Crystal & Space group & Case & Functional & Mean voltage of filling it with Li [V] & Capacity on filling it with Li [mAh/g] \\
\hline
FeCrVO7 & No. 1 & element: Li & r2SCAN+U & 3.75 & 97 \\
VO(AsO4) & No. 9 & element: Li & r2SCAN+U & 3.73 & 126 \\
Mn2CrO6 & P-1 & element: Li & r2SCAN+U & 3.65 & 101 \\